Formula & Space group & System & Method & Remark & Result \\
\hline
MnP-type NiSi & Pnma & Zr on Ni's site & DFT (r2SCAN) & not checked against measurements & V$_{rel}$ 16.6 Å³; slope of the defect formation energy versus biaxial strain in the (001) plane (tensile positive) -167 meV/%; dE_f/dε (uniaxial stress ∥ [100], tensile ε > 0) -55 meV/% \\
O vacancy (V_O) in an MIM stack of amorphous HfO$_{2}$ with Pt(111) electrodes & - & within the amorphous HfO$_{2}$ layer, d = 7.5 Å from the electrode's outermost plane, interface 1, 4 Hf neighbours, 9.9×10¹³ cm^-2 & LAK & one site in one model; the defect moves or rebonds away from this site; includes another atom's leaving its site; run without spin & charge state at the electrode Fermi level 2 e; defect-to-electrode electron transfer (Bader charge analysis) 0.87 \\
amorphous SiO$_{2}$ with 4.1 OH per 100 Å² of surface & - & ZrCl4 adsorbed, surface cell area 1.45 nm² & transition-state theory on r2SCAN+rVV10 & not checked against measurements; one patch of a glass that a learned potential made; the slab has a lower form & Arrhenius activation energy E$_{a}$,des for desorption of the intact molecule, T = 250 °C 1.20 eV; lg(A/s⁻¹) for desorption of the undissociated molecule, T = 250 °C 17.4; log10(k$_{des}$/s⁻¹) for molecular desorption at 150 °C 3.1; log10(k$_{des}$/s⁻¹) for molecular desorption at 250 °C 5.9; log10(k$_{des}$/s⁻¹) for molecular desorption at 350 °C 7.7; log10(k$_{des}$/s⁻¹) for molecular desorption at 450 °C 9.0 \\
cyclo[CCHCHCHCH] adsorbed on Ir(211) & - & - & RPBE//rev-vdW-DF2 & the same calculation in rev-vdW-DF2 missed its lab check & formation energy relative to CH$_{4}$(g) and H$_{2}$(g) 6.07 eV \\
isolated Al$_{2}$O$_{3}$(100) slab of 3 cation layers built from the θ phase (C2/m) & - & clean slab, indexed to a 11.8 × 2.9 × 5.6 Å bulk cell & HSE06 on r2SCAN+rVV10 geometries & this method missed its lab check; the k-mesh can miss a band edge & E$_{vac}$ − E$_{VBM}$(bulk) on the side with the higher vacuum level 10.48 eV; bulk-referenced IP of the surface with the lower vacuum energy 7.79 eV \\
gas-phase dissociative electron attachment e⁻ + InMe2(PH3) → InMe(PH3)⁻ + CH3 & - & - & ωB97M-V//ωB97X-D3(BJ) & not checked against measurements & thermodynamic threshold energy at 0 K 1.17 eV \\
clean rutile TiO$_{2}$(110) surface & - & etch step *OH + *OH → *O + H2O(g) (H2O forming from OH and a neighbouring OH; once the site has reacted with 2 HF), 1.15 nm² supercell & ωB97M-V//r2SCAN+rVV10 & not checked against measurements; other bonds change too; sensitive to the slab's thickness; the initial surface may have a lower form & reaction energy to separated products at the most favourable site found 1.26 eV \\
Si(100)-(2×1), with one H on each dimer atom & - & reaction Si-H* + RuCpEt(CO)2 → Si-Et* + RuH(C5H5)(CO)2 (RuCpEt(CO)2 = dicarbonyl(cyclopentadienyl)(ethyl)ruthenium), 1.18 nm² cell & HSE06-D3(BJ)//r2SCAN+rVV10 & r2SCAN+rVV10 missed its lab check on barriers; a lower path may exist & reaction barrier from the adsorbed state 2.17 eV; saddle-point energy relative to the isolated reactants 1.54 eV \\